Calculated properties

| Crystal | Symmetry | System | Method | Energy relative to the unstrained cell [meV/atom] | Mean in-plane stress, positive in tension [GPa] |
|---|---|---|---|---|---|
| Y2ScInN4 | P2/m | biaxial ε_∥ = -1.5%, (010) plane | MACE-MPA-0+D3(BJ) (machine-learned potential) | 7.146 | -5.907 |
| Li3PS4 | I-42m | biaxial ε_∥ = +1.5%, (110) plane | PBE | 1.324 | 0.748 |